Crystal & Space group & System & Functional & Remark & Result \\
\hline
NbPd$_{14}$Au & P4/mmm, No. 123 & neutral Nb-on-Pd antisite defect (site 2 of 5), 32-atom host supercell & MS1 & - & electronic density of states near the Fermi level (within about 0.4 eV) 0.932 states/eV per atom \\
YPd$_5$Si & P4/mmm, No. 123 & Cu at the Pd position (12-fold site), 1/20 substitution & HISS & - & electronic density of states near the Fermi level (within about 0.4 eV) 0.145 states/eV per atom \\
Ti$_3$CuGa$_3$ & C2/m, No. 12 & neutral Ga vacancy (next to 4 Ga and 7 Ti), 42-atom host supercell & DFT-r2SCAN & - & electronic density of states near the Fermi level (within about 0.4 eV) 0.719 states/eV per atom \\
ZrTiSe4 & P2/m & Ga substituting for Ti, 1 in 4 & r²SCAN+rVV10 & - & electronic density of states near the Fermi level (within about 0.4 eV) 0.235 states/eV per atom \\
Pt$_2$S$_3$ & R$\bar{3}$m, No. 166 & neutral Pt vacancy (3-fold site), 40-atom host supercell & r²SCAN+rVV10 & - & electronic density of states near the Fermi level (within about 0.4 eV) 0.234 states/eV per atom \\
Fe$_5$CoGe$_6$ & P2/m, No. 10 & neutral Ge vacancy (next to 2 Co and 4 Fe), 24-atom host supercell & DFT-HSE06 & - & electronic density of states near the Fermi level (within about 0.4 eV) 0.324 states/eV per atom; spin polarisation near the Fermi level 2.41 %; net spin magnetisation per cell 28.94 Bohr magnetons; maximum site-projected spin moment 2.920 Bohr magnetons \\
MgMnP & P4/nmm & - & DFT-r2SCAN & - & electronic density of states near the Fermi level (within about 0.4 eV) 0.386 states/eV per atom; spin polarisation near the Fermi level 36.39 %; maximum site-projected spin moment 2.439 Bohr magnetons \\
Nb$_4$Cu$_3$ & Cmmm, No. 65 & Pt at the Cu position, 1/12 substitution & HISS & - & electronic density of states near the Fermi level (within about 0.4 eV) 0.649 states/eV per atom \\
Pt3Ge2 & Cmcm & Sc substituting for Ge (7-fold site), 1 in 12 & DFT-HSE06 & - & electronic density of states near the Fermi level (within about 0.4 eV) 0.292 states/eV per atom \\
Pt2PdZn4 & I4/mmm & neutral Zn-on-Pt antisite, 28-atom cell & DFT (LDA) & - & electronic density of states near the Fermi level (within about 0.4 eV) 0.297 states/eV per atom \\
Pt$_9$Cu$_3$B$_5$ & P$\bar{6}$2m, No. 189 & neutral B-on-Pt antisite defect (3-fold site), 34-atom host supercell & DFT-HSE06 & - & electronic density of states near the Fermi level (within about 0.4 eV) 0.232 states/eV per atom \\
HfTa2MoC4 & I-4m2 & neutral Hf vacancy, 32-atom cell & DFT-HSE06 & - & electronic density of states near the Fermi level (within about 0.4 eV) 0.189 states/eV per atom \\
AlB3PAs3 & Pm & neutral As-on-P antisite, 32-atom cell & DFT (LDA) & - & electronic density of states near the Fermi level (within about 0.4 eV) 0.036 states/eV per atom \\
hexagonal WC & - & Ti at the W position, 1/18 substitution & DFT (LDA) & - & electronic density of states near the Fermi level (within about 0.4 eV) 0.263 states/eV per atom \\
ZrTiVSe6 & Cm & - & DFT (LDA) & - & electronic density of states near the Fermi level (within about 0.4 eV) 0.580 states/eV per atom; spin polarisation near the Fermi level 27.91 %; maximum site-projected spin moment 0.683 Bohr magnetons \\
Ti$_3$InS$_6$ & R$\bar{3}$, No. 148 & Sc at the In position, 1/4 substitution & r²SCAN+rVV10 & doubtful & electronic density of states near the Fermi level (within about 0.4 eV) 0.570 states/eV per atom \\
YRh$_4$Ga$_6$ & P$\bar{6}$m2, No. 187 & Au at the Rh position (10-fold site), 1/12 substitution & optB88-vdW & - & electronic density of states near the Fermi level (within about 0.4 eV) 0.419 states/eV per atom \\
WTi$_3$O$_8$ & Pmm2, No. 25 & neutral O vacancy (site 1 of 6), 24-atom host supercell & DFT-r2SCAN & - & electronic density of states near the Fermi level (within about 0.4 eV) 0.030 states/eV per atom; net spin magnetisation per cell 0.000 Bohr magnetons; maximum site-projected spin moment 0.000 Bohr magnetons \\
Ni$_6$ZnGe & P4/mmm, No. 123 & - & BEEF-vdW & - & electronic density of states near the Fermi level (within about 0.4 eV) 0.971 states/eV per atom; spin polarisation near the Fermi level -28.91 %; maximum site-projected spin moment 0.264 Bohr magnetons \\
CaSc$_2$Zn$_9$ & C2/m, No. 12 & - & SG4 & - & electronic density of states near the Fermi level (within about 0.4 eV) 0.581 states/eV per atom \\
Ag$_2$NiCr$_2$Se$_6$ & C2/m, No. 12 & neutral Se vacancy (site 2 of 2), 33-atom host supercell & DFT-PBEsol & - & electronic density of states near the Fermi level (within about 0.4 eV) 0.442 states/eV per atom; spin polarisation near the Fermi level -3.82 %; net spin magnetisation per cell 0.473 Bohr magnetons; maximum site-projected spin moment 2.714 Bohr magnetons \\
Y$_5$Zr$_3$N$_8$ & R$\bar{3}$m, No. 166 & neutral N vacancy (next to 4 Y and 2 Zr), 32-atom host supercell & DFT-PBEsol & - & electronic density of states near the Fermi level (within about 0.4 eV) 0.241 states/eV per atom \\
Au2Ag3 & I4/mmm & Ni substituting for Ag (next to 4 Ag and 8 Au), 1 in 15 & DFT-PBEsol & - & electronic density of states near the Fermi level (within about 0.4 eV) 0.326 states/eV per atom \\
TaW$_8$ & I4/mmm, No. 139 & neutral W vacancy (next to 2 Ta and 6 W), 27-atom host supercell & DFT-HSE06 & doubtful & electronic density of states near the Fermi level (within about 0.4 eV) 0.420 states/eV per atom \\
Mg$_2$Sc$_2$Au$_3$Zn & P$\bar{4}$m2, No. 115 & In at the Mg position, 1/8 substitution & DFT-HSE06 & - & electronic density of states near the Fermi level (within about 0.4 eV) 0.390 states/eV per atom \\
Pd$_3$TlH & Pm$\bar{3}$m, No. 221 & Hg at the Tl position, 1/7 substitution & DFT-r2SCAN & doubtful: the average over energy may be far from the value at the Fermi level itself, and can even change the other way & electronic density of states near the Fermi level (within about 0.4 eV) 0.240 states/eV per atom \\
cubic Laves phase CaRh$_2$ & - & neutral Ca vacancy, 24-atom host supercell & DFT-r2SCAN & doubtful: the average over energy may be far from the value at the Fermi level itself, and can even change the other way & electronic density of states near the Fermi level (within about 0.4 eV) 1.080 states/eV per atom \\
Hf$_6$PtIn$_2$ & P$\bar{6}$2m, No. 189 & - & r²SCAN+SOC & - & electronic density of states near the Fermi level (within about 0.4 eV) 0.837 states/eV per atom \\
V$_3$W & Immm, No. 71 & - & DFT (LDA) & - & electronic density of states near the Fermi level (within about 0.4 eV) 1.312 states/eV per atom \\
NbRhP & Pnma & - & BEEF-vdW & - & electronic density of states near the Fermi level (within about 0.4 eV) 0.654 states/eV per atom \\
TiS & P$\bar{6}$m2, No. 187 & Sn at the Ti position, 1/18 substitution & r²SCAN+SOC & - & electronic density of states near the Fermi level (within about 0.4 eV) 0.333 states/eV per atom \\
B2 NiAl & Pm-3m & V substituting for Al, 1 in 16 & DFT-HSE06 & - & electronic density of states near the Fermi level (within about 0.4 eV) 0.305 states/eV per atom; spin polarisation near the Fermi level -1.78 %; net spin magnetisation per cell 2.595 Bohr magnetons; maximum site-projected spin moment 1.709 Bohr magnetons \\